* ordered GeS0.2Se0.6Te0.2 (space group R3m), P = 8 GPa: r²SCAN (remark: doubtful: so small a gap may close between the k-points) calculated electronic band gap 0.07 eV
* Ni5S5O3 (space group Cm): HSE calculated electronic band gap 0.00 eV